Calculated properties

formula & system & theory & remark & result \\
\hline
Al-doped polar orthorhombic HfO₂ (Pca2₁) with Al on 12.5% of cation sites, compensating vacancies on 3.12% of O sites, and the dopants filling adjacent cation planes normal to b in turn & zero external stress, Hf₂₈Al₄O₆₂ periodic cell, one domain, index 1 for the long axis and 3 for the polar axis, pointing along P relative to fluorite & DFT (PBEsol) & not checked against measurements & C11 337 GPa; C22 358 GPa; C33 344 GPa; C23 117 GPa; C13 102 GPa; C12 131 GPa \\
polar orthorhombic (Pca21) ZrO2 with La on 6.25% of the cation sites, Ge on 3.12% of the cation sites and compensating vacancies on 1.56% of the O sites & stress-free, one quasi-random Zr29La2GeO63 cell, single domain, axis 1 the long one and 3 along the polarization as counted from fluorite & DFT (PBEsol) & not checked against measurements & C11 319 GPa; C22 358 GPa; C33 359 GPa; C23 128 GPa; C13 114 GPa; C12 130 GPa \\
GaN (wurtzite), Mg content 6.25% and W content 2.08% of cation sites & zero pressure, one Ga₄₄Mg₃WN₄₈ SQS, single-domain state & r2SCAN meta-GGA & not checked against measurements & C11 340 GPa; C12 128 GPa; C13 94 GPa; C33 360 GPa; C44 92 GPa \\
GaN (wurtzite), Li content 2.08% and Zr content 4.17% of cation sites & zero pressure, one Ga₄₅Zr₂LiN₄₈ SQS, single-domain state & DFT-LDA & not checked against measurements & C11 341 GPa; C12 136 GPa; C13 106 GPa; C33 364 GPa; C44 89 GPa \\
wurtzite AlN with 41.7% Sc on the cation sublattice, the Sc atoms occupying only every other basal plane & variable-cell relaxation to zero stress, Al₂₈Sc₂₀N₄₈ supercell, single-domain state & HSE06 hybrid DFT & - & C11 297 GPa; C12 131 GPa; C13 132 GPa; C33 216 GPa; C44 84 GPa \\
wurtzite ZnO with Mg on 4.17% of the cation sites & stress-free, one quasi-random Zn46Mg2O48 cell, single domain & HSE06 hybrid DFT & not checked against measurements & C11 212 GPa; C12 120 GPa; C13 104 GPa; C33 217 GPa; C44 43 GPa \\
AlN (wurtzite), B content 8.33% and La content 8.33% of cation sites & zero pressure, one Al₄₀B₄La₄N₄₈ SQS, single-domain state & DFT (PBEsol) & not checked against measurements & C11 285 GPa; C12 116 GPa; C13 115 GPa; C33 303 GPa; C44 86 GPa \\
polar orthorhombic (Pca21) HfO2 with Sc on 3.12% of the cation sites and Ta on 3.12% of the cation sites & stress-free, one quasi-random Hf30ScTaO64 cell, single domain, axis 1 the long one and 3 along the polarization as counted from fluorite & DFT-LDA & not checked against measurements & C11 429 GPa; C22 417 GPa; C33 402 GPa; C23 140 GPa; C13 134 GPa; C12 172 GPa \\
GaN (wurtzite), Mg content 12.5% and Ti content 12.5% of cation sites & zero pressure, one Ga₃₆Mg₆Ti₆N₄₈ SQS, single-domain state & DFT-LDA & not checked against measurements & C11 316 GPa; C12 139 GPa; C13 112 GPa; C33 311 GPa; C44 82 GPa \\
Al,Sc-codoped polar orthorhombic (Pca2_1) ZrO₂ with Al on 6.25% and Sc on 6.25% of the cation sites and compensating vacancies on 3.12% of the O sites & zero stress, single Zr₂₈Al₂Sc₂O₆₂ SQS, single domain, axis 1 ∥ long axis, axis 3 ∥ P (fluorite reference) & r2SCAN meta-GGA & not checked against measurements; the polar phase is strongly distorted; a more distorted form of the stress-free polar phase is lower & C11 276 GPa; C22 367 GPa; C33 366 GPa; C23 123 GPa; C13 90 GPa; C12 114 GPa \\
wurtzite GaN with Be on 4.17% of the cation sites and O on 4.17% of the anion sites & zero pressure, one Ga₄₆Be₂N₄₆O₂ SQS, single-domain state & DFT-LDA & not checked against measurements & C11 351 GPa; C12 130 GPa; C13 98 GPa; C33 404 GPa; C44 93 GPa \\
wurtzite AlN with Mg on 16.7% of the cation sites and Ti on 16.7% of the cation sites & (0001) film at 0% biaxial strain, one quasi-random Al32Mg8Ti8N48 cell, single domain & r²SCAN+rVV10 & not checked against measurements & C11 332 GPa; C12 140 GPa; C13 121 GPa; C33 259 GPa; C44 102 GPa \\
boron-doped wurtzite Al₀.₆₇Sc₀.₃₃N (16.7% of cation sites) & (0001) growth plane, +2% biaxial strain, one quasi-random Al₂₄Sc₁₆B₈N₄₈ simulation cell, free of domain walls & DFT-LDA & not checked against measurements & C11 252 GPa; C12 134 GPa; C13 123 GPa; C33 160 GPa; C44 106 GPa \\
wurtzite AlN with Si on 4.17% of the cation sites and C on 4.17% of the anion sites & zero pressure, one Al₄₆Si₂C₂N₄₆ SQS, single-domain state & DFT-LDA & not checked against measurements & C11 397 GPa; C12 143 GPa; C13 111 GPa; C33 371 GPa; C44 116 GPa \\
AlN (wurtzite), B content 16.7% and Gd content 16.7% of cation sites & zero pressure, one Al₃₂B₈Gd₈N₄₈ SQS, single-domain state & r²SCAN+rVV10 & not checked against measurements & C11 252 GPa; C12 110 GPa; C13 114 GPa; C33 285 GPa; C44 93 GPa \\
polar orthorhombic (Pca21) HfO2 with Ca on 3.12% of the cation sites and compensating vacancies on 1.56% of the O sites & (001) film at -1% biaxial strain, one quasi-random Hf31CaO63 cell, single domain, axis 1 the long one and 3 along the polarization as counted from fluorite & r²SCAN+rVV10 & not checked against measurements & C11 431 GPa; C22 406 GPa; C33 413 GPa; C23 141 GPa; C13 135 GPa; C12 180 GPa \\
wurtzite AlN doped with O (6.25% of anion sites), charge-compensated by cation vacancies (2.08% of cation sites) & (0001) film at +3% biaxial strain, Al47N45O3 cell, single domain & r²SCAN+rVV10 & not checked against measurements & C11 339 GPa; C12 95 GPa; C13 105 GPa; C33 276 GPa; C44 127 GPa \\
La,Gd-codoped polar orthorhombic (Pca2_1) ZrO₂ with La on 3.12% and Gd on 3.12% of the cation sites and compensating vacancies on 1.56% of the O sites & zero stress, single Zr₃₀LaGdO₆₃ SQS, single domain, axis 1 ∥ long axis, axis 3 ∥ P (fluorite reference) & r²SCAN+rVV10 & not checked against measurements & C11 355 GPa; C22 354 GPa; C33 351 GPa; C23 115 GPa; C13 107 GPa; C12 138 GPa \\
yttrium-doped wurtzite GaN (33.3% of cation sites) & zero pressure, one Ga₃₂Y₁₆N₄₈ SQS, single-domain state & r2SCAN meta-GGA & not checked against measurements & C11 233 GPa; C12 124 GPa; C13 115 GPa; C33 214 GPa; C44 63 GPa \\
AlN (wurtzite), Ca content 8.33% and Si content 8.33% of cation sites & (0001) growth plane, -1% biaxial strain, one quasi-random Al₄₀Ca₄Si₄N₄₈ simulation cell, free of domain walls & DFT-LDA & not checked against measurements & C11 362 GPa; C12 148 GPa; C13 118 GPa; C33 347 GPa; C44 94 GPa \\
Y,Gd-codoped polar orthorhombic (Pca2_1) ZrO₂ with Y on 6.25% and Gd on 6.25% of the cation sites and compensating vacancies on 3.12% of the O sites & zero stress, single Zr₂₈Y₂Gd₂O₆₂ SQS, single domain, axis 1 ∥ long axis, axis 3 ∥ P (fluorite reference) & HSE06 hybrid DFT & not checked against measurements; a more distorted form of the stress-free polar phase is lower & C11 321 GPa; C22 369 GPa; C33 383 GPa; C23 132 GPa; C13 106 GPa; C12 130 GPa \\
wz-Ga₀.₇₅Sc₀.₂₅N containing compensating V_cation (4.17% of cation sites) and V_N (4.17% of N sites) & zero pressure, one Ga₃₄Sc₁₂N₄₆ SQS, single-domain state & r²SCAN+rVV10 & not checked against measurements & C11 248 GPa; C12 105 GPa; C13 87 GPa; C33 244 GPa; C44 61 GPa \\
wurtzite Zn₀.₆₇Mg₀.₃₃O:Hf with 4.17% cation-site substitution and 4.17% of cation sites vacant for charge compensation & zero pressure, one Zn₂₈Mg₁₆Hf₂O₄₈ SQS, single-domain state & DFT-LDA & not checked against measurements & C11 189 GPa; C12 117 GPa; C13 102 GPa; C33 126 GPa; C44 44 GPa \\
HfO₂:Mg (Pca2₁, 3.12% cation-site substitution, 1.56% of O sites vacant for charge balance) & zero stress, single Hf₃₁MgO₆₃ SQS, single domain, axis 1 ∥ long axis, axis 3 ∥ P (fluorite reference) & r²SCAN+rVV10 & not checked against measurements & C11 392 GPa; C22 404 GPa; C33 403 GPa; C23 132 GPa; C13 116 GPa; C12 151 GPa \\